Simulation summary

compound; system; method; remark; dissociation energy into 2 separate interstitial F atoms 7.0 Å into amorphous InGaZnO4 (positive if bound), Fermi level at the valence band maximum of amorphous InGaZnO4 [eV]; energy gained by binding 2 separate interstitial F atoms from 7.0 Å into a-InGaZnO4 (positive if bound), EF at the middle of the a-InGaZnO4 band gap [eV]
O vacancy with added 2 F near the interface of amorphous SiO2 on amorphous InGaZnO4 (model 2); 3.2 angstroms inside the InGaZnO4 (amorphous) from interface 1; HSE; "one site in one model; a nearby site is lower; a lower state of another sort isn't counted; a lower structure may be missing; includes a wider rearrangement of the stack; not checked against measurements"; -2.63; 3.53